DFT results

DFT-HSE06 run on NbAu2Ag (R3m), (11-20) surface, 4.4 Å film (remark: doubtful: it includes the strain energy of another functional's geometry) finished: surface energy per unit area = 1.23 J m-2
r2SCAN+SOC run on cubic CsB₃H₃ (Fm3̄m), neutral Va_H center, supercell size: 28 atoms finished: net spin magnetic moment per cell = 1 μB, largest on-site spin moment = 0.377 μB, largest orbital moment magnitude on any atom = 0.000 μB